DFT (PBEsol) run on cubic silicon (space group Ia-3) (remark: doubtful: differences from other cells or methods may come from unequal k-meshes, smearings or other settings) finished: lowest zone-center optical phonon frequency (negative if imaginary) = 149.1 cm^-1
MACE-MPA-0 (machine-learned potential) run on monoclinic Cu2 Mg1 S1 Se3 Si1 (space group Cm) finished: G_Hill = 21.70 GPa, Hill-averaged Young's modulus = 58.31 GPa, Poisson's ratio from the Hill-averaged bulk and shear moduli = 0.343, longitudinal sound velocity vl (polycrystalline) = 4.602 km/s, polycrystalline transverse sound velocity = 2.248 km/s, Debye temperature (elastic) = 269.6 K
PBEsol+SOC run on tetragonal Ir1 Mo2 Zn1 (space group P4/mmm), constrained to the Fe2IrZn lattice finished: density of states within about 0.2 eV of the Fermi energy = 0.727 states/eV per atom
DFT (PBEsol) run on hexagonal As1 Li1 Sr1 (space group P6_3/mmc) finished: polycrystalline transverse sound velocity = 2.966 km/s, Debye temperature (elastic) = 341.2 K
DFT (r2SCAN) run on rhombohedral Cr1 Pb1 Ru2 (space group R-3m) finished: density of states within about 0.4 eV of the Fermi energy = 0.412 states/eV per atom, ω_max(Γ) of the simulation cell = 228.1 cm^-1, max. atomic spin moment ms = 2.797 μB
DFT (r2SCAN) run on RuPt2 (space group P-3m1) finished: density of states within about 0.2 eV of the Fermi energy = 1.234 states/eV per atom, avg. Fermi velocity vF = 4.196 10⁵ m/s, G_Hill = 111.5 GPa, Hill-averaged Young's modulus = 296.4 GPa, C11 = 455.4 GPa, C12 = 228.9 GPa
hybrid DFT (HSE06) run on tetragonal Ag1 Au1 Cd1 Ge1 Te4 (space group I-4) finished: calculated lowest direct band-gap energy E_dir = 0.366 eV
DFT (r2SCAN) run on tetragonal Pt2 Si2 Y1 (space group I4/mmm) finished: density of states within about 0.2 eV of the Fermi energy = 0.516 states/eV per atom